First-principles data

a shorted capacitor of wurtzite Al0.67Sc0.33N (0001) between W(110) electrodes, 8 cation planes thick, ordered alloy with zigzag chains of the rarer cation, bcc W strained to fit the film, abrupt single-domain model, with 1/3 N removed for each outermost cation at its top interface, polarized away from the top interface by RPBE on r2SCAN+rVV10 geometries (remark: not checked against measurements; includes any change in the interface's reconstruction) => energy change from the stoichiometric interface (relative to N2 at 0 K, uncorrected) 1.36 eV per N removed